Q: What does a mean-field microkinetic model on rev-vdW-DF2 (worse than guessing on published processes) give for thermal ALD, film: Ti$_{5}$Si$_{3}$, starting surface: Ti$_{5}$Si$_{3}$(0001), mixed Si/Ti termination, pulse sequence: TiCl$_{4}$, Si$_{3}$H$_{8}$ (doses: 10 Pa for 2 s then 100 Pa for 10 s, with 5 s purges) (remark: this model missed its lab check; some by-products' volatility is assumed; no growth of Ti5Si3; that may be false, as this functional puts deposition too far uphill)?
A: The net GPC (Si, 100 °C) is 0.00 atoms/nm², the net GPC (Ti, 100 °C) is 0.00 atoms/nm², the net GPC (Si, 200 °C) is 0.00 atoms/nm², the net GPC (Ti, 200 °C) is 0.00 atoms/nm², the net GPC (Si, 300 °C) is 0.24 atoms/nm² and the net GPC (Ti, 300 °C) is 0.12 atoms/nm².

Q: What does a mean-field microkinetic model on optB88-vdW//rev-vdW-DF2 (worse than guessing on published processes) give for thermal ALD of ZrSi2 on Si-terminated ZrSi2(021) (axes c < a < b) from Zr(CH3O)(MeCp)2(CH3), then Si2Cl6, then H2 (doses: 10 Pa for 2 s then 100 Pa for 10 s then 100 Pa for 10 s, with 5 s purges) (remark: this model missed its lab check; the model has no sink for the precursor's carbon, so any that stays limits growth; saturation is unsure, as dense layers rebuild the surface; no growth of ZrSi2, with solid SiC favoured; that may be false, as this functional puts deposition too far uphill)?
A: The net GPC (Si, 100 °C) is 0.0067 atoms/nm² and the net GPC (Zr, 100 °C) is 0.00 atoms/nm².